Calculated properties

Crystal & System & Functional & Result \\
\hline
corundum (Al$_2$O$_3$) & pair made of a substitutional lanthanum impurity at the aluminum site and interstitial oxygen, spin-1/2 center with charge +1 and roughly C1 symmetry & PBEsol on HSE06 geometries & total spin population on the Al atoms 0.01 electrons; total spin population on the La atoms 0.00 electrons; total spin population on the O atoms 0.99 electrons \\
bixbyite Y$_2$O$_3$ & pair made of a substitutional aluminum impurity at the yttrium site and a substitutional zirconium impurity at the yttrium site, S = 1/2 center of charge 0 and roughly C1 symmetry, on one Y site coordinated by 6 O at 2.28 Å on average and another by 6 O at 2.28 Å on average & r2SCAN on HSE06 geometries & total spin population on the Al atoms 0.01 electrons; total spin population on the O atoms 0.38 electrons; total spin population on the Y atoms 0.61 electrons; total spin population on the Zr atoms 0.00 electrons \\